1. gaseous Zn(NHMe)⁺, singlet, cation of: (methylamido)zinc: PBE0-D3(BJ)//ωB97X-D3(BJ) (remark: a ground state's spin is unsure; the ion is at best metastable) electronic energy of the triplet relative to the singlet 0.07 eV
2. wurtzite GaN with Be on 12.5% of the cation sites and Si on 12.5% of the cation sites, stress-free, one quasi-random Ga36Be6Si6N48 cell: HSE (remark: not checked against measurements) electromechanical coupling kt² 0.6 %